First-principles data

Compound & Symmetry & Case & Theory & Surface energy per unit area [J m⁻²] \\
\hline
Ruddlesden-Popper Sr2TiO4 & I4/mmm & (001) surface, 12.5 Å film & PET-MAD-S 1.6+D3(BJ) (machine-learned potential) & 0.94 \\